DFT results

rhombohedral NiMnO₂ in R3̄m (start: HSE06) was studied in DFT (HSE06), where its energy gap E_g of the HSE06 starting point for one-shot GW equals 3.20 eV.
delafossite silver chromite in R3̄m was studied in DFT (HSE06), where its energy gap E_g of the HSE06 starting point for one-shot GW equals 3.14 eV.
perovskite rubidium manganese fluoride was studied in DFT (HSE06), where its energy gap E_g of the HSE06 starting point for one-shot GW equals 5.45 eV.
Within DFT (HSE06), rhombohedral MgMnF₆ in R3̄ is found to have an energy gap E_g of the HSE06 starting point for one-shot GW of 5.18 eV.
Within DFT (HSE06), monoclinic Ni₅O₆ in C2/m is found to have an energy gap E_g of the HSE06 starting point for one-shot GW of 1.58 eV.
monoclinic LiCoFeO₃ in C2/m (start: HSE06) was studied in DFT (HSE06), where its energy gap E_g of the HSE06 starting point for one-shot GW equals 2.57 eV.
Within DFT (HSE06), tetragonal CdMnO₂ in P4/mmm (start: HSE06) is found to have an energy gap E_g of the HSE06 starting point for one-shot GW of 1.69 eV.
triclinic CuMn(CO₃)₂ in P1̄ (start: HSE06) was studied in DFT (HSE06), where its energy gap E_g of the HSE06 starting point for one-shot GW equals 2.67 eV.
Within DFT (HSE06), spinel cobalt ferrite in Fd3̄m (start: HSE06) is found to have an energy gap E_g of the HSE06 starting point for one-shot GW of 1.67 eV.
Within DFT (HSE06), AgCrF3 in C2/c (start: HSE06) is found to have an energy gap E_g of the HSE06 starting point for one-shot GW of 1.16 eV.
Within DFT (HSE06), monoclinic CdVF₄ in P2₁/c (start: HSE06) is found to have an energy gap E_g of the HSE06 starting point for one-shot GW of 1.47 eV.
O3-sodium chromite in R3̄m was studied in DFT (HSE06), where its energy gap E_g of the HSE06 starting point for one-shot GW equals 4.91 eV.
Within DFT (HSE06), CrSbO4 in I41md (start: HSE06) is found to have an energy gap E_g of the HSE06 starting point for one-shot GW of 2.76 eV.
Within DFT (HSE06), rhombohedral CoFe₂SiO₆ in R3 (start: HSE06) is found to have an energy gap E_g of the HSE06 starting point for one-shot GW of 2.46 eV.
monoclinic Li₃Fe₅O₈ in C2/m (start: HSE06) was studied in DFT (HSE06), where its energy gap E_g of the HSE06 starting point for one-shot GW equals 0.68 eV.
Within DFT (HSE06), rhombohedral CdNiO₂ in R3̄m (start: HSE06) is found to have an energy gap E_g of the HSE06 starting point for one-shot GW of 1.93 eV.